DFT results

r²SCAN+rVV10 with HSE06 band edges gives a zinc (0001) contact on zirconium diselenide (0001) (remark: this method failed a lab check: a barrier's change between two metals on one substrate) an n-type SBH of 0.15 eV and a p-type SBH of 0.70 eV.

r²SCAN with hybrid band edges gives amorphous Y0.7Ti0.3O1.65 on 4H-SiC (remark: a learned potential made the glass; this method failed a lab check: barrier for electrons) an electron tunneling barrier of -0.133 eV.

r²SCAN+rVV10 with HSE06 band edges predicts that Cmmm Nb5B6(010) on Fm-3m CaF2(111) (remark: this method failed a lab check: a barrier's change between two metals on one substrate) has an n-type SBH of 1.95 eV and a p-type SBH of 7.54 eV.

r²SCAN+rVV10 with HSE06 band edges gives the antimony (0001)/zinc fluoride (100) (rutile structure) interface an n-type SBH of 0.67 eV.

r²SCAN with HSE06 band edges predicts that an aluminum/beryllium telluride (001) stack (remark: this method failed a lab check: a barrier's change between two contacts on one III–V crystal; this method failed a lab check: a barrier's change between two nitrides or other such compounds on Si or Ge) has an n-type SBH of 1.41 eV and a p-type SBH of 1.00 eV.

r²SCAN+rVV10 with HSE06 band edges gives a lanthanum antimonide (100) contact on cesium hydride (100) (remark: this method failed a lab check: a barrier's change between two metals on one substrate) an n-type SBH of 0.49 eV and a p-type SBH of 2.73 eV.

r²SCAN with HSE06 band edges gives Zn on AlGaSb2(110) (remark: this method failed a lab check: a barrier's change between two contacts on one III–V crystal; this method failed a lab check: a barrier's change between two nitrides or other such compounds on Si or Ge) an n-type SBH of 0.50 eV and a p-type SBH of 0.35 eV.

r²SCAN+rVV10 with HSE06 band edges predicts that a ScPt3 (110) contact on silver iodide (110) (remark: this method failed a lab check: a barrier's change between two metals on one substrate) has an n-type SBH of 1.44 eV and a p-type SBH of 0.84 eV.

r²SCAN with HSE06 band edges gives a ScNiGa2/AlGaAs2 (001) stack (remark: this method failed its lab check) an n-type SBH of 0.57 eV and a p-type SBH of 1.17 eV.

r²SCAN+rVV10 with HSE06 band edges predicts that the copper (111)/lithium phosphate (110) (lithiophosphate structure) interface has an n-type SBH of 4.59 eV.

r²SCAN with HSE06 band edges gives a NbRh/gallium antimonide (001) stack (remark: this method failed its lab check) an n-type SBH of 0.32 eV and a p-type SBH of 0.22 eV.

r²SCAN with HSE06 band edges gives a CuAl/4H-SiC (0001) stack (remark: this method failed its lab check) an n-type SBH of 1.38 eV and a p-type SBH of 1.76 eV.

r²SCAN+rVV10 with HSE06 band edges gives monolayer SnO on Au(100) (remark: this method failed a lab check: a barrier's change between two contacts, against spectra) an n-type SBH of 1.568 eV and a p-type SBH of 2.42 eV.

r²SCAN with hybrid band edges gives a-Al0.7Ga0.3O1.29N0.14/4H-SiC (remark: a learned potential made the glass; this method failed a lab check: barrier for electrons) an electron tunneling barrier of 0.062 eV.

r²SCAN+rVV10 with HSE06 band edges predicts that a tantalum (110) contact on titanium dioxide (100) [P4_2/mnm] (remark: this method failed a lab check: a barrier's change between two metals on one substrate) has an n-type SBH of 0.46 eV and a p-type SBH of 2.91 eV.

r²SCAN with HSE06 band edges gives a PdIn/AlGaN2 (000-1) stack (remark: this method failed its lab check) an n-type SBH of 3.00 eV and a p-type SBH of 1.19 eV.